{"compound": "Fe2Co3Ge(10-10) surface", "space_group": "P-3m1, No. 164", "system": "3.4 Å film", "method": "PBEsol+SOC", "density of states within about 0.2 eV of the Fermi level [states/eV per atom]": 0.989, "largest spin moment on one atom [μB]": 2.936, "largest orbital moment on one atom, in size [μB]": 0.067}
{"compound": "Ca3Pt7Cu2", "space_group": "C2/m", "system": "neutral Ca vacancy (16-fold site), 36-atom cell", "method": "hybrid DFT (HSE06)", "density of states within about 0.4 eV of the Fermi level [states/eV per atom]": 0.387}
{"compound": "Hf2Zr2Al3", "space_group": "Cmmm, No. 65", "system": "neutral C interstitial, 28-atom cell, from the pure elements", "method": "hybrid DFT (HSE06)", "remark": "doubtful: it includes the strain energy of another functional's geometry", "defect formation energy [eV]": 1.41}
{"compound": "Sr2N2F", "space_group": "C2/c", "system": "(010) surface, 8.4 Å film", "method": "SG4", "density of states within about 0.2 eV of the Fermi level [states/eV per atom]": 0.592}
{"compound": "BaPd2SnSb", "space_group": "P4/nmm, No. 129", "system": "neutral Ba vacancy, 30-atom cell, from the pure elements", "method": "DFT-PBEsol", "defect formation energy [eV]": 3.89}
{"compound": "ScPd5S", "space_group": "P4/mmm, No. 123", "system": "neutral native Sc interstitial, 28-atom cell, from the pure elements", "method": "PET-OMAD-S (machine-learned potential)", "defect formation energy [eV]": -0.59}
{"compound": "scheelite-type SrZnF4(0 0 1) surface", "system": "5.8 Å film", "method": "hybrid DFT (HSE06)", "ionization potential [eV]": 9.55}
{"compound": "ordered Ge1.5Si1.5N4", "space_group": "P-6, No. 174", "system": "substitutional Bi impurity at the Si site, 1 in 6", "method": "TASK", "remark": "doubtful: the k-mesh, or the interpolation on it, may be too coarse", "net spin moment of the cell [μB]": 0.498, "largest spin moment on one atom [μB]": 0.104}
{"compound": "AcScTeO6(11-20) surface", "space_group": "P312, No. 149", "system": "8.0 Å film", "method": "HISS", "calculated smallest direct gap [eV]": 4.697}
{"compound": "Sr2PdNiAs4", "space_group": "Pm", "method": "DFT (r2SCAN)", "lattice constant a [Å]": 4.498, "lattice constant b [Å]": 4.482, "lattice constant c [Å]": 8.665}
{"compound": "zinc cyanamide", "space_group": "I-42d, No. 122", "method": "DFT (r2SCAN)", "mean electron mass [electron masses]": 0.76}
{"compound": "chalcopyrite silver gallium telluride", "system": "substitutional Al impurity at the Ag site, 25% Al", "method": "PBEsol+D3(BJ)", "calculated gap between filled and empty levels [eV]": 0.000}
{"compound": "La2YLuO4Te2", "space_group": "Amm2, No. 38", "method": "hybrid DFT (HSE06)", "density [g/cm³]": 6.992, "mean distance to the nearest neighbour [Å]": 2.502, "lattice constant a [Å]": 5.652, "lattice constant b [Å]": 5.652, "lattice constant c [Å]": 12.80, "mean distance from Y to its 4 nearest neighbours [Å]": 2.255}
{"compound": "NaRhF6", "space_group": "Fm-3m, No. 225", "method": "r²SCAN+rVV10", "density of states within about 0.2 eV of the Fermi level [states/eV per atom]": 0.932, "spin polarisation near the Fermi level [%]": -100, "largest spin moment on one atom [μB]": 1.088}
{"compound": "Pt5Sn", "space_group": "Cmmm", "system": "neutral Pt vacancy (site 1 of 3), 36-atom cell", "method": "DFT (r2SCAN)", "density of states within about 0.4 eV of the Fermi level [states/eV per atom]": 0.700}
{"compound": "Ti2TaGe2", "space_group": "P4/mbm", "method": "hybrid DFT (HSE06)", "density of states within about 0.2 eV of the Fermi level [states/eV per atom]": 0.333}
{"compound": "MnAg3Se4(1 0 0) surface", "space_group": "I-42m, No. 121", "system": "8.8 Å film", "method": "r²SCAN+rVV10", "density of states within about 0.2 eV of the Fermi level [states/eV per atom]": 0.394, "spin polarisation near the Fermi level [%]": 60.32, "largest spin moment on one atom [μB]": 3.660}
{"compound": "ordered Li4OBr1.5Cl0.5", "space_group": "Amm2, No. 38", "method": "LAK", "hole mass (harmonic mean over directions) [m_e]": 2.021}
{"compound": "BaWN3", "space_group": "P1, No. 1", "system": "substitutional O impurity at the N site (site 5 of 6), 1 in 18", "method": "DFT (r2SCAN)", "substitution energy [eV]": -3.34}
{"compound": "Ti3GaC", "space_group": "C2/m, No. 12", "method": "OFR2", "calculated band gap [eV]": 0.00}
{"compound": "CrHfCN", "space_group": "P4/mmm, No. 123", "system": "substitutional Ti impurity at the Hf site, 1 in 8", "method": "DFT (r2SCAN)", "lattice constant a [Å]": 3.147, "lattice constant c [Å]": 4.329, "mean distance from the doped site to its 6 nearest neighbours [Å]": 2.157, "change in volume per atom [%]": -1.663}
{"compound": "Fr2KYBr6(1 1 0) surface", "space_group": "Fm-3m, No. 225", "system": "8.2 Å film", "method": "hybrid DFT (HSE06)", "ionization potential [eV]": 6.98}
{"compound": "CaLaCuSe2Te", "space_group": "Cmcm, No. 63", "system": "substitutional As impurity at the Te site, 1 in 6", "method": "MACE-MPA-0 (machine-learned potential)", "substitution energy [eV]": 0.47}
{"compound": "CrZn4(1 1 0) surface", "space_group": "I4/m, No. 87", "system": "12.6 Å film", "method": "hybrid DFT (HSE06)", "work function [eV]": 3.97}
{"compound": "Sn2OFBr", "space_group": "Cmme, No. 67", "method": "DFT (r2SCAN)", "mean electron mass [electron masses]": 0.33}
{"compound": "Ga7As6Sb", "space_group": "Imm2, No. 44", "system": "neutral As antisite on the Ga site (site 1 of 4), 28-atom cell", "method": "DFT (r2SCAN)", "mean outward shift of the defect site's first shell of neighbours [Å]": 0.140, "largest shift of a host atom [Å]": 0.165}
{"compound": "La5PdCu2", "space_group": "Fmmm, No. 69", "method": "SG4", "density of states within about 0.4 eV of the Fermi level [states/eV per atom]": 1.266}
{"compound": "BaSrMg5Ag5", "space_group": "Pmmm, No. 47", "method": "DFT (r2SCAN)", "energy of formation [eV per atom]": -0.20}
{"compound": "bismuth monoiodide", "space_group": "P-1, No. 2", "system": "neutral I vacancy (site 3 of 4), 32-atom cell, Bi-rich", "method": "HSE06+D3(BJ)", "remark": "doubtful: it includes the strain energy of another functional's geometry", "defect formation energy [eV]": 1.62}
{"compound": "ordered AlP0.25As0.25Sb0.5", "space_group": "P3m1, No. 156", "method": "DFT-PBEsol", "hole mass (harmonic mean over directions) [m_e]": 0.262, "shear modulus (Hill average) [GPa]": 32.71, "Young's modulus (Hill average) [GPa]": 83.72, "elastic constant C11 [GPa]": 110.8, "elastic constant C12 [GPa]": 42.34}
{"compound": "TaRu3", "space_group": "P63/mmc, No. 194", "system": "neutral Ta vacancy, 24-atom cell, Ru-rich", "method": "rVV10", "defect formation energy [eV]": 2.89}
{"compound": "La3ScSn12", "space_group": "P4/mmm, No. 123", "system": "neutral Sn vacancy (site 3 of 5), 32-atom cell", "method": "DFT-PBEsol", "density of states within about 0.4 eV of the Fermi level [states/eV per atom]": 0.561}